{"compound": "TaCs₂BrI₅", "space_group": "I4mm", "system": "Se_{Br} center, substitution level 1/4", "method": "r2SCAN", "electronic density of states near the Fermi level (within about 0.4 eV) [states/eV per atom]": 0.653}
{"compound": "Ca4PdPt3In2", "space_group": "P1", "method": "PBEsol", "electronic density of states near the Fermi level (within about 0.4 eV) [states/eV per atom]": 0.390, "shear modulus (VRH average) [GPa]": 30.58, "polycrystalline Young's modulus (Hill) [GPa]": 80.65, "highest zone-center phonon frequency of the computed cell [cm^-1]": 207.3, "excess enthalpy over a mechanical mixture of C2/c Ca₂Pt₂In and C2/c Ca₂Pd₂In [meV/atom]": -1.716, "ν_VRH": 0.319}
{"compound": "MnScAsO", "space_group": "P4/nmm", "system": "neutral V_{Mn} center, calculated in a cell of 32 atoms", "method": "HSE06", "electronic density of states near the Fermi level (within about 0.4 eV) [states/eV per atom]": 0.178, "spin polarization near E_F [%]": 30.12, "largest on-site spin moment [μ_B]": 4.238}
{"compound": "Sr₂Mg₄Sn₃Ge (strontium magnesium tin germanide)", "space_group": "C222", "system": "Sb_{Sn} center (4-fold site), substitution level 1/9", "method": "PBEsol", "electronic density of states near the Fermi level (within about 0.4 eV) [states/eV per atom]": 0.237}
{"compound": "ZrHf₄Se₅Te₅", "space_group": "P3m1", "system": "neutral V_{Se} center (site 3 of 5), calculated in a cell of 45 atoms", "method": "SCAN+rVV10", "electronic density of states near the Fermi level (within about 0.4 eV) [states/eV per atom]": 0.309}
{"compound": "Ba4In2O", "space_group": "P21/m", "system": "neutral O vacancy, 28-atom cell", "method": "r2SCAN", "electronic density of states near the Fermi level (within about 0.4 eV) [states/eV per atom]": 0.793}
{"compound": "Sr-Pd-Ag-Bi compound Sr₂Pd₃AgBi₄", "space_group": "P-4m2", "system": "neutral Pd_{Bi} center (site 3 of 3), calculated in a cell of 30 atoms", "method": "r2SCAN", "electronic density of states near the Fermi level (within about 0.4 eV) [states/eV per atom]": 0.483}
{"compound": "AlZnCuY₃Mg₃", "space_group": "P-6", "system": "Lu_{Y} center, substitution level 1/9", "method": "r2SCAN", "electronic density of states near the Fermi level (within about 0.4 eV) [states/eV per atom]": 0.684}